Calculated properties

| formula | system | functional | remark | reactant adsorption energy before reaction (negative means binding) [eV] | reaction energy with the separated reactants as the zero of energy [eV] |
|---|---|---|---|---|---|
| mono-H-terminated Si(100)-(2×1) (one H bonded to each dimer atom) | etch step H2O2(g) → H2O (near the surface, with no covalent bond to it) + O (on its neighbour Si and the site's own Si), with the surface's Si-Si (the named bond) parted (the first reaction of H2O2 near the Si-Si back bond of (*Si)2(*SiH)SiF), cell area 1.18 nm² | RPBE//r2SCAN+rVV10 | not checked against measurements | 0.10 | -4.25 |